First-principles data

| crystal | space group | system | functional | remark | ΔE$_f$ [eV atom⁻¹] |
|---|---|---|---|---|---|
| TaSe2 | P-6m2 | sheet, 1 layer | PET-OMat-S (machine-learned potential) | doubtful: it includes the strain energy of another functional's geometry | -0.81 |
| Nb4Ru4C3N | I4mm | - | GAM | - | -0.05 |
| Ta$_3$Sc$_3$CdMg$_2$ | Fmm2, no. 42 | - | PET-OMat-S (machine-learned potential) | - | 0.07 |
| AgZnGaS3 | Cm | - | r2SCAN+D3(BJ) | doubtful: it includes the strain energy of another functional's geometry | -0.78 |